DFT results

LaF3(0001), ligand transfer F* + SiCl3(CH3) → Cl* + SiFCl2(CH3), which hands Cl to a top La atom (originally bonded to 9 F), 1.33 nm² cell by rev-vdW-DF2//r2SCAN+rVV10 (remark: not checked against measurements; other bonds change too) => adsorption energy E_ads prior to reaction, with negative values for exothermic adsorption -0.38 eV, net reaction energy including product desorption, relative to the separated reactants -0.52 eV, reaction energy to the adsorbed products, referenced to the separated reactants, excluding desorption -1.07 eV, desorption energy (E_des) of the gas-phase product 0.55 eV
solution-phase (water) hydrolytic cleavage of Si-H in cluster Si(GeH₃)₃-H representing SiGe, under acid with H₃O⁺, 1 M etchant, +3 explicit H2O, direct reaction, no adduct formed by LC-ωPBE-D3(BJ)/SMD//B3LYP-D4 (remark: this method missed its lab check; probably too high, as the hydronium must stay beside the bond) => reactant-complex free energy at 25 °C, referenced to the free reactants 34.1 kJ/mol, free energy change at 25 °C from the separate reactants to the transition state for Si-O bond making, Si-H bond breaking and 3 H transfers 140.1 kJ/mol, Gibbs energy ΔG of the post-reactive complex relative to the reactants at infinite separation (25 °C) 3.7 kJ/mol
Li interstitial near the amorphous SiO₂/amorphous InGaZnO₄ interface, 0.7 Å into the amorphous SiO2 from interface 2, bonded to 3 O at charge +1 by HISS (remark: one site in one model; shallow levels aren't counted) => stable charge state q for any EF in the a-InGaZnO₄ gap 1 e
α-cristobalite SiO2(101) with 4.9 single silanols per nm², C atom (in C4H10AlO3; bonded to 3 H and C) of the adsorbed product of the step O-AlEt2* + O3 → O-AlEt(CH2CH2-OOOH)* (earlier: AlEt3 monomer binds at O-H and loses Et as C2H6), coverage 0.61 per nm² by r2SCAN ΔSCF on r2SCAN+rVV10 geometries (remark: its lab check passed, but had no case like this; the product may have lower forms) => C 1s core-level binding energy (CLBE, from the surface's pre-adsorption vacuum level, aligned to one measured peak) 290.04 eV